First-principles data

r2SCAN with HSE06 band edges run on moganite (silicon(IV) oxide), carbon incorporated on the oxygen sublattice, site 8f at 0.21 0.43 0.69 (remark: further charges may be stable) finished: number of unpaired electrons (q = +4) = 0.00, number of unpaired electrons (q = +2) = 0.00, number of unpaired electrons (q = 0) = 2, number of unpaired electrons (q = -1) = 1, number of unpaired electrons (q = -2) = 0.00
r2SCAN run on AgCuAl2O4 (P-6m2) finished: formation energy per atom = -2.23 eV/atom
r2SCAN+rVV10 run on AuPS4 (P-1), (1 1 0) surface plane, outermost layer S, subsurface S and S finished: surface energy σ = 0.11 J/m²
r2SCAN+rVV10 with HSE06 band edges run on Cu2CdGeTeSe3 (Cm), Te vacancy, in the growth that favours it most (remark: further charges may be stable) finished: ΔEf(q = 0) with the Fermi energy at the VBM = 1.65 eV
HSE06 run on bixbyite diindium trioxide (Ia-3), (1 1 0) surface plane, outermost layer In, subsurface 3 O, from the bulk band edges finished: valence band maximum below the vacuum level = 6.96 eV [experiment: In2O3 (Ia-3): ionisation energy 8.15 eV]
DD-RSH-CAM run on schafarzikite-type MgSb2O4, tellurium incorporated on the antimony sublattice (remark: further charges may be stable) finished: E(+1/−1) - E_VBM = 3.36 eV, E_CBM - E(+1/−1) = 0.90 eV, E(−1/−3) - E_VBM = 4.06 eV, E_CBM - E(−1/−3) = 0.20 eV
HSE06 run on wurtzite gallium monoarsenide (P6_3mc), hydrogen interstitial finished: E(+1/−1) - E_VBM = 0.75 eV, E_CBM - E(+1/−1) = 0.59 eV
r2SCAN with HSE06 band edges run on zircon-type holmium(III) arsenate, fluorine incorporated on the oxygen sublattice (remark: 4f levels left out) finished: E(+1/−1) - E_VBM = 3.60 eV, E_CBM - E(+1/−1) = 2.47 eV
r2SCAN run on Sr3CaCu4O8 (Pmmm), (0 0 1) surface plane, outermost layer CuO, subsurface SrO, CuO, SrO, CuO and CaO, from the bulk band edges finished: valence band maximum below the vacuum level = 6.04 eV
r2SCAN with HSE06 band edges run on K2Zr(BO3)2 (R-3m), Zr on K's site finished: E(+3/+2) - E_VBM = 2.56 eV, E_CBM - E(+3/+2) = 2.74 eV, E(+2/+1) - E_VBM = 3.49 eV, E_CBM - E(+2/+1) = 1.81 eV, E(+1/0) - E_VBM = 4.22 eV, E_CBM - E(+1/0) = 1.08 eV
r2SCAN+rVV10 with HSE06 band edges run on W2MoSe6 (P-6m2), fluorine incorporated on the selenium sublattice, site 2g at 0 0 0.08, in the growth that favours it most (remark: further charges may be stable) finished: defect formation energy with EF halfway between the VBM and CBM = 1.67 eV
r2SCAN run on LaIr5 (P6/mmm), (11-20) surface plane, outermost layer a half-occupied layer of Ir, subsurface LaIr3 finished: outward relaxation of surface Ir atoms relative to the slab center = -0.20 Å
r2SCAN with HSE06 band edges run on Ta2Pt3Se8 (Pbam), Eu on Pt's site, site 2a at 0 0 0 finished: number of unpaired electrons (q = +1) = 6, number of unpaired electrons (q = 0) = 7
r2SCAN+rVV10 run on SrBiS2F (P4/nmm) finished: first-neighbor distance r(Sr–F) = 2.47 Å, first-neighbor distance r(Bi–S) = 2.48 Å
RPA+ on HSE06's orbitals run on Si, As migration by the interstitial mechanism, diamond-cubic, charge -1 (remark: HSE06's gap at that k-point is only 0.49 eV in one structure, and the RPA is unsure at small gaps; The program warned of gap_may_close) finished: Em (3D) = 0.62 eV
r2SCAN+rVV10 with HSE06 band edges run on Ba4TiSb4 (P4_2/nmc), tellurium incorporated on the antimony sublattice finished: emission bandwidth at 300 K for hole capture by a center of charge 0 = 0.27 eV
r2SCAN+U run on Co2(TeO3)F2 (Pnma), (0 1 1) surface plane, outermost layer O, subsurface Te finished: sphere-integrated magnetic moment of the topmost cobalt atoms = 2.56 μB
HSE06 run on Y3CuSnS7 (P6_3), (10-10) surface plane, outermost layer S, subsurface S and Y, from the bulk band edges finished: valence band maximum below the vacuum level = 6.20 eV
HSE06 run on β-LiAsSe2, vacant lithium site (remark: further charges may be stable) finished: E(+1/0) - E_VBM = 0.22 eV, E_CBM - E(+1/0) = 1.07 eV, E(0/−1) - E_VBM = 0.31 eV, E_CBM - E(0/−1) = 0.98 eV
r2SCAN run on Al12Si (Im-3), (1 0 0) surface plane, outermost layer 4 Al, subsurface Al4Si finished: tensile surface stress τ averaged over in-plane directions = 1.4 N/m
HSE06 run on beta-Si3N4 (P63/m), B on Si's site next to Si on N's site (remark: B_Si–Si_N(-2) can rearrange into a lower defect; B_Si–Si_N can rearrange into a lower defect) finished: net spin moment at charge -2 = 0 μB
r2SCAN run on LaMnSbO (P4/nmm), (110) surface, ending in half a plane of MnO over LaSb, from the bulk band edges finished: EA = 3.13 eV
r2SCAN run on Ir0.25Rh0.75O2 (P4_2/mnm), random solid solution finished: site-averaged size of the atomic-sphere spin moment on rhodium = 0.22 μB, site-averaged size of the atomic-sphere spin moment on iridium = 0.17 μB, site-averaged size of the atomic-sphere spin moment on oxygen = 0.08 μB
r2SCAN with HSE06 band edges run on zinc-blende aluminium nitride, phosphorus incorporated on the nitrogen sublattice, in the growth that favours it most (remark: further charges may be stable) finished: defect formation energy with EF halfway between the VBM and CBM = 2.76 eV